Calculated properties

| formula | system | method | shortest O–W interatomic distance [Å] | QTAIM (Bader) atomic charge of the O solute [e] | volume of the Voronoi polyhedron around the O solute [Å³] |
|---|---|---|---|---|---|
| asymmetric CSL grain boundary in bcc W (Σ = 27, 35.4°, (1 4̄ 1)/(1̄1 4̄ 5)) with an O interstitial | site 1 of 88, sorted from most to least stable with an ML potential, 0.78 solute atoms nm⁻² | DFT (r2SCAN) | 1.98 | -1.29 | 12.0 |